Simulation summary

ordered CrAs₀.₅P₁.₅ (Pm); r2SCAN+rVV10; magnetic moment per atom: 0.0 Bohr magnetons per atom
K2ReF6 (P-3m1); HSE; computed band-gap energy: 4.1 eV
KZnN (I4/mmm); r²SCAN; magnetic moment per atom: 0.0 Bohr magnetons per atom
NaMgCd3P3 (R3m); r²SCAN; magnetic moment per atom: 0.0 Bohr magnetons per atom